According to DFT-PBEsol, the Σ5 (310)[001] symmetric tilt grain boundary in bcc W (remark: the same calculation in r2SCAN missed its lab check) has a grain boundary energy of 2.286 J/m².
At the DFT-PBEsol level, (10-19)[1-210] symmetric tilt grain boundary in hcp Ru (remark: the same calculation in r2SCAN missed its lab check) shows a grain boundary energy of 1.923 J/m².